Computed values

With r2SCAN+rVV10, we obtain for a film of hexagonal CdS(101̄0) on CuInO₂(011̄2) an ideal work of separation of 0.65 J/m2, a shortest interfacial contact distance of 2.32 Å and an interface dipole potential step ΔV of 0.38 eV.